Within PET-OMat-S (machine-learned potential), Ge2Mg4PdPt (space group #187) (remark: without LO-TO splitting) is found to have a top optical phonon of 308 cm-1.
Within PBEsol, V2Nb2CN (space group P3m1) (remark: without LO-TO splitting) is found to have a top optical phonon of 661 cm-1.
Ga2MoSc2V (space group #115) was studied in r²SCAN (remark: without LO-TO splitting), where its top optical phonon equals 271 cm-1.
Within PBEsol, Cu2P2Zr (space group #164) (+4.5% [0001] uniaxial strain) (remark: without LO-TO splitting) is found to have a top optical phonon of 340 cm-1.
Within PBEsol, CeIrSi3 (space group #107) (remark: without LO-TO splitting) is found to have a top optical phonon of 413 cm-1.
AlCaF6 (space group #225) (+1.5% [111] uniaxial strain) was studied in r²SCAN (remark: without LO-TO splitting), where its top optical phonon equals 599 cm-1.
Hf2NbBi (space group P4/mmm) was studied in HISS (remark: without LO-TO splitting), where its top optical phonon equals 207 cm-1.
Within HSE06, Hf2Ge (space group I4/mcm) (remark: without LO-TO splitting) is found to have a top optical phonon of 253 cm-1.